Q: What does PET-OMAD-S (machine-learned potential) give for La4Au2Ag3 [P-3m1]?
A: The bulk modulus is 65 GPa.

Task: estimate the PET-OMat-S (machine-learned potential) result for SrNi4O8 [R-3m] (remark: doubtful: the cell is unstable against strain in DFT).
Answer: shear modulus (Hill average) 43.20 GPa, Young's modulus (Hill average) 110.9 GPa, elastic constant C11 208.4 GPa, elastic constant C12 56.91 GPa, elastic constant C13 32.56 GPa and elastic constant C33 131.7 GPa

Q: What does DFT-PBEsol give for the (100) surface of BaPtGe3 [I4mm] (9.1 Å film) (remark: doubtful)?
A: The density of states within about 0.2 eV of the Fermi level is 0.406 states/eV per atom.

Task: estimate the DFT (r2SCAN) result for TaTi2SiC4 [P3m1].
Answer: density of states within about 0.2 eV of the Fermi level 0.268 states/eV per atom

Q: What does DFT-PBEsol give for Sc2HfZrIr2Co2 [P-4m2]?
A: The density is 11.24 g/cm³, the mean distance to the nearest neighbour is 2.741 Å, the mean distance from Hf to its 8 nearest neighbours is 2.737 Å and the mean distance from Zr to its 8 nearest neighbours is 2.753 Å.

Task: estimate the WC result for LaCu2F6(110) surface [C2/m] (14.7 Å film).
Answer: density of states within about 0.2 eV of the Fermi level 0.415 states/eV per atom, spin polarisation near the Fermi level -99.99 % and largest spin moment on one atom 0.423 μB

Q: What does evGW@r2SCAN give for Ga(In) in InAl3As2Sb2 [Cm] (1 in 4)?
A: The computed widest gap near the Fermi level is 1.332 eV and the computed gap between filled and empty levels is 1.332 eV.

Task: estimate the PET-OMat-S+D3(BJ) (machine-learned potential) result for P substituting for S (next to 3 Hf) in HfSn2S2Se4 [P3m1] (1 in 8).
Answer: substitution energy 2.44 eV

Task: estimate the DFT (r2SCAN) result for Ti2V2Si3 [C2/m].
Answer: mean distance from Si to its 6 nearest neighbours 2.470 Å

Task: estimate the HISS result for V(C)^0 in Ge8SiC [Imm2] (50-atom cell).
Answer: density of states within about 0.4 eV of the Fermi level 0.117 states/eV per atom

Q: What does r2SCAN+D3(BJ)-ATM give for Ca2ScAg3 [P4/mmm]?
A: The density of states within about 0.4 eV of the Fermi level is 0.683 states/eV per atom.

Q: What does DFT-PBEsol give for V(Cs)^0 in Cs2NaAsBr6 [Fm-3m] (30-atom cell)?
A: The computed widest gap near the Fermi level is 2.208 eV and the computed gap between filled and empty levels is 0.000 eV.

Q: What does hybrid DFT (HSE06) give for a 2D sheet of Ge2O3 [R-3] (1 layer)?
A: The computed band gap is 5.00 eV.

Q: What does hybrid DFT (HSE06) give for a neutral C vacancy (site 4 of 6) in TiSi2C3 [Cm] (48-atom cell, from the pure elements)?
A: The formation energy is 2.96 eV.

Task: estimate the DFT (r2SCAN) result for Nb3Ge2 [P4/mbm].
Answer: computed band gap 0.00 eV

Task: estimate the DFT-PBEsol result for NaZr2AsTe2 [R-3m].
Answer: elastic constant C33 82.18 GPa, elastic constant C44 31.14 GPa, Poisson's ratio (Hill average) 0.269, longitudinal speed of sound in a polycrystal 4.017 km/s, transverse speed of sound in a polycrystal 2.258 km/s and elastic Debye temperature 257.7 K